Computed values

gas-phase reaction CoCp(C4H6) → Co(C4H6) + Cp, C4H6: butadiene by a collision-limit estimate on ωB97M(2)//PBE0-D3(BJ) (remark: not checked against measurements; far from the other functionals; a ground state's spin is unsure) -> log10 of the upper limit to the high-pressure-limit rate constant (s⁻¹) at 200 °C -44.9, log10 of the upper limit to the high-pressure-limit rate constant (s⁻¹) at 300 °C -33.3, log10 of the upper limit to the high-pressure-limit rate constant (s⁻¹) at 400 °C -25.3
short-circuited Al(111)/wurtzite Al₀.₆₇Sc₀.₃₃N(0001)/Al(111) capacitor, 8 cation planes thick, ordered alloy with zigzag chains of the rarer cation, fcc Al strained to fit the film, abrupt single-domain model, with 1/3 F added for each outermost cation at its top interface, at the bottom electrode by r2SCAN+rVV10 (remark: this method missed its lab check; an electrode reconstructed; includes any change in the interface's bonding) -> change in electron Schottky barrier height on polarization reversal (P away from minus toward the electrode) -0.25 eV, thick-film-scaled change in the interfacial barrier EC − EF on ferroelectric switching (P away from minus toward the electrode) -0.26 eV, effective electrode screening length (λ_eff) -0.011 Å